{"compound": "ordered Rb0.5Na0.5PO3", "space_group": "P1", "method": "derived from HSE06 and from the Bethe-Salpeter equation (on r2SCAN's bands)", "S_1 exciton transition energy (minimum direct HSE06 gap − E_b) [eV]": 5.46}